Simulation summary

r2SCAN meta-GGA predicts that monoclinic Li2SnO3 in C2/c has an electron effective mass m* of 0.46 m_0.
r2SCAN meta-GGA gives tetragonal SrRh4Si4 in P4_2/nmc, No. 137 an absorptive part of the interband relative permittivity at 0.5 eV of 71, an absorptive part of the interband relative permittivity at 0.75 eV of 45, an absorptive part of the interband relative permittivity at 1 eV of 32, an absorptive part of the interband relative permittivity at 1.25 eV of 27, an absorptive part of the interband relative permittivity at 1.5 eV of 16 and an absorptive part of the interband relative permittivity at 2 eV of 15.